Calculated properties

We ran SevenNet-l3i5 (machine-learned potential) on orthorhombic Ni5Ti (Cmmm, orthorhombic) (-0.75% biaxial strain in the (001) plane) and found that its energy relative to the unstrained structure is 0.772 meV/atom and its mean in-plane normal stress in the tension-positive convention is -1.479 GPa. We ran MACE-MPA-0 (machine-learned potential) on CuFeO2 (C2/m) (+2.4% biaxial strain in the (001) plane) (remark: doubtful) and found that its energy relative to the unstrained structure is 8.770 meV/atom and its mean in-plane normal stress in the tension-positive convention is 4.597 GPa. When monoclinic Al4CuNi4Ir (Cm, monoclinic) (-3% biaxial strain in the (100) plane) is calculated with PET-OMat-S (machine-learned potential), the energy relative to the unstrained structure is 21.52 meV/atom and the mean in-plane normal stress in the tension-positive convention is -9.880 GPa. When rhombohedral potassium hexachlorocadmate (R-3c, rhombohedral) (+3% biaxial strain in the (0001) plane) is calculated with r2SCAN, the energy relative to the unstrained structure is 4.778 meV/atom and the mean in-plane normal stress in the tension-positive convention is 0.987 GPa.